{"compound": "K4Ge(P2S6)2", "space_group": "C2/c", "system": "(11-1) surface, ending in S over half a plane of K, S, S and K", "method": "r²SCAN+rVV10", "surface energy σ [J/m2]": 0.2}
{"compound": "titanium telluride Ti2Te3", "space_group": "R-3, no. 148", "system": "(10-10) surface plane, Ti2Te3 termination above Ti2Te3", "method": "r²SCAN+rVV10", "surface energy σ [J/m2]": 0.8}
{"compound": "lanthanum diarsenide (LaAs2)", "space_group": "P21/c, no. 14", "system": "(12-1) surface plane, La termination above LaAs3", "method": "r²SCAN+rVV10", "surface energy σ [J/m2]": 1.0}
{"compound": "lithium scandium sulfide LiScS2", "space_group": "R-3m, no. 166", "system": "(10-11) surface plane, half a layer of Li termination above S", "method": "r²SCAN", "surface energy σ [J/m2]": 0.7}
{"compound": "stillwellite-type barium borophosphate", "system": "(10-10) surface plane, half a layer of O termination above half a layer of O and BaP", "method": "r²SCAN", "surface energy σ [J/m2]": 0.6}
{"compound": "Sr2PdAuIn4 intermetallic", "space_group": "Amm2, no. 38", "system": "(100) surface plane, half a layer of SrAu termination above In", "method": "r²SCAN", "surface energy σ [J/m2]": 0.9}
{"compound": "gallium tin oxide Ga4SnO8", "space_group": "C2/m, no. 12", "system": "(71-1) surface plane, Ga4SnO8 termination above Ga4SnO8", "method": "r²SCAN", "surface energy σ [J/m2]": 1.5}
{"compound": "Ni2W(CN)8", "space_group": "I4/mcm, no. 140", "system": "(101) surface plane, C termination above C (out of CN), N (out of CN) and N", "method": "r²SCAN", "surface energy σ [J/m2]": 0.6}
{"compound": "YbPdGa intermetallic", "space_group": "Pnma, no. 62", "system": "(101) surface plane, YbPd termination above Yb", "method": "r²SCAN", "surface energy σ [J/m2]": 1.0}
{"compound": "monoclinic lithium metatitanate", "system": "(101) surface plane, Li2TiO3 termination above Li2TiO3", "method": "r²SCAN", "surface energy σ [J/m2]": 0.9}
{"compound": "Ti5C4N", "space_group": "R-3m, no. 166", "system": "(10-11) surface plane, half a layer of N termination above Ti", "method": "r²SCAN", "surface energy σ [J/m2]": 3.8}
{"compound": "chromium tetrafluoride (CrF4)", "space_group": "C2/c, no. 15", "system": "(310) surface plane, F termination above half a layer of F, F, half a layer of F, F, F, Cr2F, 2 F, half a layer of F, F, 2 Cr, 3 F, half a layer of F and F", "method": "r²SCAN+U+rVV10", "surface energy σ [J/m2]": 0.2}
{"compound": "eitelite Na2Mg(CO3)2", "system": "(01-12) surface plane, O termination above Na", "method": "r²SCAN", "surface energy σ [J/m2]": 0.6}
{"compound": "BaAu2SbAs", "space_group": "P21/m, no. 11", "system": "(001) surface plane, half a layer of Au termination above Sb", "method": "r²SCAN+rVV10", "surface energy σ [J/m2]": 0.8}
{"compound": "Mg6In5Sn", "space_group": "Immm", "system": "(100) surface, ending in Mg6In5Sn over Mg6In5Sn", "method": "r²SCAN", "surface energy σ [J/m2]": 0.6}
{"compound": "U2W3Si4", "space_group": "P21/c", "system": "(001) surface, ending in half a plane of W over U", "method": "r²SCAN", "surface energy σ [J/m2]": 2.1}